GaNb3(PO4)6 in R3 by DFT (r2SCAN) -> ⟨V_Bader⟩(Ga) 6.5 Å^3, ⟨V_Bader⟩(Nb) 8.8 Å^3, ⟨V_Bader⟩(P) 2.8 Å^3, ⟨V_Bader⟩(O) 16.3 Å^3